Calculated properties

With r2SCAN meta-GGA, we obtain for an O atom (bonded to 2 In and 1 Ga; 3.90 Å from the defect) at an O vacancy (charge +2; the missing O was bonded to 2 In and 2 Zn; nearest metals In at 2.4 Å, Zn at 2.4 Å, In at 2.4 Å, Zn at 2.5 Å and Zn at 3.2 Å) in melt-quenched amorphous InGaZnO4 (quench rate 270 K/ps) (remark: not checked against measurements; a learned potential made the glass; without the cell's charged background, about 0.2 eV higher per unit of positive charge; with the core hole its sign may differ) an O 1s BE shift (initial state only) vs. mean O BE of the defect-free film of 0.05 eV and an initial-state O 1s core-level shift (CLS) from the same atom's binding energy in the pristine structure of -0.05 eV.

Calculations on an O atom (bonded to 2 In, 1 Ga and 1 Zn; 3.96 Å from the defect) at interstitial H (charge +1; as a hydroxyl; nearest metals Ga at 2.3 Å, Zn at 2.4 Å, Ga at 2.5 Å, Ga at 2.9 Å and In at 3.3 Å) in a-In–Ga–Zn–O with cation ratio In:Ga:Zn = 2:1:2 with r2SCAN meta-GGA (remark: not checked against measurements; a learned potential made the glass; includes a lasting rearrangement of the glass; without the cell's charged background, about 0.2 eV higher per unit of positive charge; with the core hole its sign may differ) yield an O 1s BE shift (initial state only) vs. mean O BE of the defect-free film of -0.18 eV and an initial-state O 1s core-level shift (CLS) from the same atom's binding energy in the pristine structure of 0.01 eV.

Calculations on an O atom (bonded to 3 In and 1 Ga; 3.29 Å from the defect) at interstitial H (charge -1; as a hydroxyl; nearest metals In at 2.6 Å, In at 2.8 Å, In at 2.8 Å, In at 2.9 Å and Ga at 3.0 Å) in a-In-Ga-O (cation ratio In:Ga = 3:1) with r2SCAN meta-GGA (remark: not checked against measurements; a learned potential made the glass; the structure isn't a minimum in HSE06; it may ionize in a larger cell; metals trap two of the electrons, and in HSE06 such forms are almost never as stable as charge +1; includes a lasting rearrangement of the glass; without the cell's charged background, about 0.2 eV higher per unit of positive charge; with the core hole its sign may differ) yield an O 1s BE shift (initial state only) vs. mean O BE of the defect-free film of 0.19 eV and an initial-state O 1s core-level shift (CLS) from the same atom's binding energy in the pristine structure of 0.01 eV.

Calculations on an O atom (bonded to 2 In and 1 Zn; to 3 In and 1 Zn without the defect; 1.51 Å from the defect) at interstitial H (charge +1; as a hydroxyl; nearest metals Zn at 2.2 Å, Zn at 2.6 Å, In at 2.6 Å, In at 2.7 Å and In at 2.8 Å) in a-In–Ga–Zn–O with cation ratio In:Ga:Zn = 4:2:3 with r2SCAN meta-GGA (remark: not checked against measurements; a learned potential made the glass; without the cell's charged background, about 0.2 eV higher per unit of positive charge; with the core hole its sign may differ) yield an O 1s BE shift (initial state only) vs. mean O BE of the defect-free film of -0.12 eV and an initial-state O 1s core-level shift (CLS) from the same atom's binding energy in the pristine structure of 0.15 eV.